We ran optB88-vdW on InGaBP$_3$ in Imm2, No. 44 and found that its orientationally averaged effective hole mass (harmonic average) is 0.217 m_0. We ran MGGAC on KBi$_2$NbO$_6$ in C2/m, No. 12 (remark: doubtful) and found that its orientationally averaged effective hole mass (harmonic average) is 2.422 m_0. When SnSi$_5$ in Imm2, No. 44 is calculated with AK13, the orientationally averaged effective hole mass (harmonic average) is 0.244 m_0. We ran mBEEF on ScNbO$_4$ in C2/m, No. 12 (remark: doubtful) and found that its orientationally averaged effective hole mass (harmonic average) is 6.351 m_0. When MgCd3Zn3Se7 in R3m is calculated with r²SCAN, the orientationally averaged effective hole mass (harmonic average) is 0.343 m_0. We ran r²SCAN on Li$_2$NbPO$_6$ in R$\bar{3}$, No. 148 and found that its orientationally averaged effective hole mass (harmonic average) is 2.033 m_0. We ran GGA-PBEsol on RbLi₂Sb in Amm2 (remark: doubtful) and found that its orientationally averaged effective hole mass (harmonic average) is 0.426 m_0. We ran GGA-PBEsol on Fr$_4$AgBr$_3$ in Cmmm, No. 65 and found that its orientationally averaged effective hole mass (harmonic average) is 1.292 m_0, its Hill shear modulus is 4.73 GPa, its Young's modulus E in the Hill approximation is 12.36 GPa, its Poisson's ratio from the Hill-averaged bulk and shear moduli is 0.306 and its polycrystalline longitudinal sound velocity is 1.815 km s⁻¹. We ran LDA on CsRbZn$_2$P$_2$ in P$\bar{3}$m1, No. 164 and found that its orientationally averaged effective hole mass (harmonic average) is 0.157 m_0. When LaAuS$_2$O in P2$_1$, No. 4 is calculated with r²SCAN (remark: doubtful), the orientationally averaged effective hole mass (harmonic average) is 2.058 m_0. We ran r²SCAN on Ba$_2$SrMgS$_4$ in Cmmm, No. 65 (remark: doubtful) and found that its orientationally averaged effective hole mass (harmonic average) is 0.667 m_0. We ran HSE on Cs$_2$SeS$_2$ in Cmc2$_1$, No. 36 and found that its orientationally averaged effective hole mass (harmonic average) is 3.703 m_0. We ran LDA on Ag1 Al1 S3 Sn1 Te1 in P1 and found that its orientationally averaged effective hole mass (harmonic average) is 1.034 m_0. We ran GGA-PBEsol on BaCdMgTe3 in Cmcm and found that its orientationally averaged effective hole mass (harmonic average) is 0.493 m_0, its Hill shear modulus is 14.02 GPa, its Young's modulus E in the Hill approximation is 36.91 GPa, its Poisson's ratio from the Hill-averaged bulk and shear moduli is 0.317 and its polycrystalline longitudinal sound velocity is 2.994 km s⁻¹. We ran r²SCAN on CsRbLi$_2$Hg$_2$Se$_4$ in Cmm2, No. 35 (remark: doubtful) and found that its orientationally averaged effective hole mass (harmonic average) is 1.363 m_0. We ran GGA-PBEsol on KInC$_2$O$_6$ in R$\bar{3}$, No. 148 (remark: doubtful) and found that its orientationally averaged effective hole mass (harmonic average) is 3.395 m_0. When Be$_2$SnSiP$_4$ in I$\bar{4}$, No. 82 is calculated with GLLB-SC, the orientationally averaged effective hole mass (harmonic average) is 0.290 m_0. We ran r²SCAN on FrK$_2$I$_2$Br in Cm, No. 8 (remark: doubtful) and found that its orientationally averaged effective hole mass (harmonic average) is 1.828 m_0. When H4FeO2Br2 in C2/m is calculated with AM05+U+SOC (remark: doubtful), the orientationally averaged effective hole mass (harmonic average) is 2.283 m_0. We ran MS2 on GaAl2N3 in I-4m2 (-3% biaxial strain in the (001) plane) (remark: doubtful) and found that its orientationally averaged effective hole mass (harmonic average) is 0.569 m_0. When Pb3MgS4 in Amm2 is calculated with GGA-PBEsol, the orientationally averaged effective hole mass (harmonic average) is 0.218 m_0. We ran SOGGA on CdHgZn$_2$Te$_4$ in P$\bar{4}$2m, No. 111 and found that its orientationally averaged effective hole mass (harmonic average) is 0.105 m_0. When NaScSSe in P3m1, No. 156 is calculated with r²SCAN (remark: doubtful), the orientationally averaged effective hole mass (harmonic average) is 0.486 m_0. We ran r²SCAN+D3(BJ) on SrB$_2$HfO$_6$ in R$\bar{3}$c, No. 167 (remark: doubtful) and found that its orientationally averaged effective hole mass (harmonic average) is 2.328 m_0. When GdOH in P4/nmm is calculated with TASK, the orientationally averaged effective hole mass (harmonic average) is 0.923 m_0 and the max. atomic spin moment m$_s$ is 6.755 μB. We ran vdW-DF-C09 on TiPtO$_4$ in I4$_1$md, No. 109 and found that its orientationally averaged effective hole mass (harmonic average) is 1.364 m_0. When Rb2InAlS4 in P2/m is calculated with LDA, the orientationally averaged effective hole mass (harmonic average) is 0.722 m_0. When CsBaSbBr6 in P312 is calculated with r²SCAN (remark: doubtful), the orientationally averaged effective hole mass (harmonic average) is 3.366 m_0. When CaSiF₆ in R3̄, rhombohedral is calculated with GGA-PBEsol (remark: doubtful), the orientationally averaged effective hole mass (harmonic average) is 8.885 m_0. When Ca$_2$AgInTe$_4$ in I$\bar{4}$2m, No. 121 is calculated with LMBJ (remark: doubtful), the orientationally averaged effective hole mass (harmonic average) is 2.197 m_0. When Ga$_2$SiSe in I$\bar{4}$2d, No. 122 is calculated with r²SCAN, the orientationally averaged effective hole mass (harmonic average) is 0.206 m_0. When Al$_4$PAsSb$_2$ in P$\bar{4}$m2, No. 115 is calculated with GGA-PBEsol, the orientationally averaged effective hole mass (harmonic average) is 0.214 m_0, the Hill shear modulus is 34.56 GPa, the Young's modulus E in the Hill approximation is 87.97 GPa, the second-order elastic constant C$_{11}$ is 118.2 GPa and the second-order elastic constant C$_{12}$ is 27.45 GPa.